Computed values

CHGNet 0.3.0 (machine-learned potential) predicts that the gallium niobate(001) surface (space group #12) (thickness t = 6.3 Å) has a surface energy of 0.38 J/m².

Experimentally, TiO2 (rutile, P42/mnm) has a mean surface energy of 2.2 J/m² (anhydrous surface). LDA predicts that the (100) surface of rutile TiO2 (space group P42/mnm) (11.6 Å film) (remark: doubtful: it includes the strain energy of another functional's geometry) has a surface energy of 1.06 J/m².

PBEsol gives the D022 tantalum trialuminide(100) surface (thickness t = 9.7 Å) (remark: doubtful: it includes the strain energy of another functional's geometry) a surface energy of 2.16 J/m².

PET-OMAD-S+D3(BJ) (machine-learned potential) predicts that the CdHgZnTe3(100) surface (space group #44) (thickness t = 9.0 Å) has a surface energy of 0.46 J/m².